| compound | symmetry | method | remark | energy relative to the composition-weighted average of SnGe2SiO8 and HfGe2SiO8 in their P2/m forms [meV per atom] |
|---|---|---|---|---|
| HfSnGe4Si2O16 | C2/m | PBE | doubtful: it includes the strain energy of another functional's geometry | 3.698 |